Crystal & Symmetry & System & Theory & Remark & Result \\
\hline
A15 Nb3Al & Pm-3n & Mg substituting for Nb, 1 in 24 & rev-vdW-DF2 & - & density of states within about 0.4 eV of the Fermi level 1.067 states/eV per atom \\
Cs2NiBr5 & I4mm & (100) surface, 18.8 Å film & r²SCAN & - & surface energy 0.13 J/m2 \\
Fe3Co2PtNi6 & Pm, No. 6 & - & r²SCAN & - & density 10.13 g/cm³; mean distance to the nearest neighbour 2.464 Å; lattice constant a 5.181 Å; lattice constant b 3.394 Å; lattice constant c 8.179 Å; β of the conventional cell 108.3 ° \\
Ti2ZnGe3 & - & (110) surface slab, about 8 Å thick (on the ordered crystal's own axes), with Zr for the outermost Ti & HISS & - & computed band gap 0.00 eV \\
Sc2Zn3Si & Fmmm, No. 69 & neutral Sc-site vacancy (V_Sc) (next to 2 Sc, 2 Si and 10 Zn), 36-atom cell & r²SCAN & - & mean outward shift of the defect site's first shell of neighbours -0.056 Å; largest shift of a host atom 0.305 Å \\
Sr2Pd3Ge & R-3m, No. 166 & neutral Pd-site vacancy (V_Pd), 24-atom cell & r²SCAN & - & density of states within about 0.4 eV of the Fermi level 0.386 states/eV per atom \\
SrTaIr & P4/nmm, No. 129 & neutral antisite Sr on the Ta sublattice (Sr_Ta), 24-atom cell & r²SCAN & - & mean outward shift of the defect site's first shell of neighbours 0.230 Å; largest shift of a host atom 0.234 Å \\
TaRh2Zn & I4/mmm, No. 139 & - & GGA-PBEsol & - & elastic Debye temperature 361.6 K \\
Ge2Si2C & Imm2, No. 44 & (1 0 0) surface plane, 5.4 Å film & HSE & doubtful: the cells may differ in a second way, such as a distortion that only some of them made, so their differences needn't come from the stated change & density of states within about 0.2 eV of the Fermi level 0.249 states/eV per atom \\
MoSiC2 & R3m & - & DFT-LDA & doubtful: the average over energy may be far from the value at the Fermi level itself, and can even change the other way & density of states within about 0.4 eV of the Fermi level 0.498 states/eV per atom \\
BiRhBr6 & C2, No. 5 & 2D sheet, 3 layers & r2SCAN+rVV10 & - & electron effective mass 4.19 m_e \\
La2GaAl7 & P4mm & - & GGA-PBEsol & - & density of states within about 0.4 eV of the Fermi level 0.454 states/eV per atom \\
Ge & P42/mnm & (101) surface, 9.7 Å film, hydrogen-capped & r2SCAN+D3(BJ) & - & ionization potential 5.19 eV \\
RbPdF6 & - & (11-20) film, about 8 Å thick (on the ordered crystal's own axes), with Cl for the outermost F & HSE & - & computed band gap 0.00 eV \\
YRuZn2 & I4/mmm, No. 139 & Hg-on-Zn substitution (Hg_Zn), 1 in 16 & GGA-PBEsol & - & density of states within about 0.4 eV of the Fermi level 0.370 states/eV per atom \\
NbRh4Al5 & P4/mmm, No. 123 & (1 1 0) surface plane, 8.3 Å film & r²SCAN & - & density of states within about 0.2 eV of the Fermi level 0.487 states/eV per atom \\
MnNiF6 & R-3, No. 148 & - & GGA-PBEsol & - & elastic constant C44 58.32 GPa; largest spin moment on one atom 2.582 μB; Poisson's ratio (Hill average) 0.108; longitudinal speed of sound in a polycrystal 4.652 km/s; transverse speed of sound in a polycrystal 3.083 km/s; elastic Debye temperature 444.4 K \\
ordered InSe0.75S0.25 & - & 2D sheet & HSE12s & - & ionization potential 6.60 eV \\
Ni3AuIn2 & P-6m2 & neutral In-on-Ni antisite, 36-atom cell & GGA-PBEsol & - & density of states within about 0.4 eV of the Fermi level 0.590 states/eV per atom \\
La2Rh3GaSi4 & P-4m2, No. 115 & neutral Si-site vacancy (V_Si) (site 3 of 3), 30-atom cell, from the pure elements & r²SCAN & - & formation energy 2.18 eV \\
Au3Cu2Ge & P4/mmm, No. 123 & (1 1 0) surface plane, 8.8 Å film & HSE12+SOC & - & work function 4.91 eV \\
MnFe5Pt2Ni8 & P1, No. 1 & - & GGA-PBEsol & - & formation energy -0.08 eV/atom \\
CaMgSn & P4/nmm, No. 129 & - & r2SCANh & doubtful & computed widest gap near the Fermi level 0.446 eV; computed gap between filled and empty levels 0.446 eV \\
MgIn2Se2Te2 & C2, No. 5 & - & HSE & - & formation energy -0.75 eV/atom \\
ScZr2PdCu2Al3 & Amm2 & Au substituting for Pd, 1 in 4 & r²SCAN & - & lattice constant a 4.056 Å; lattice constant b 11.39 Å; lattice constant c 6.623 Å; mean distance from the doped site to its 9 nearest neighbours 2.705 Å; change in volume per atom 0.452 % \\
L12 SnNi3 & Pm-3m, No. 221 & - & r²SCAN & - & bulk modulus 186 GPa \\
Hf2Cr3Mn & R-3m, No. 166 & neutral Hf-site vacancy (V_Hf), 24-atom cell & GGA-PBEsol & - & density of states within about 0.4 eV of the Fermi level 0.981 states/eV per atom \\
Rh2Co2Hg2AlGa & P-4m2 & - & SOGGA & doubtful: it includes the strain energy of another functional's geometry & energy of mixing from RhCoHgAl and RhCoHgGa in the F-43m structure -1.303 meV/atom \\
ThOsSi3 & I4mm, No. 107 & neutral Si-site vacancy (V_Si) (5-fold site), 25-atom cell & GGA-PBEsol & - & density of states within about 0.4 eV of the Fermi level 0.357 states/eV per atom \\
TiVAl2 & - & (100) film, about 8 Å thick ({110} on the underlying tetragonal axes) & DFT-LDA & - & work function 4.40 eV \\
Ti2VC3 & I4/mmm, No. 139 & - & rVV10 & doubtful: it includes the strain energy of another functional's geometry & formation energy -0.71 eV/atom \\
K2Mn3S4 & P2/c, No. 13 & neutral interstitial K (K_i), 36-atom cell & TM & not the ground state & net spin moment of the cell 59 μB; largest spin moment on one atom 4.289 μB \\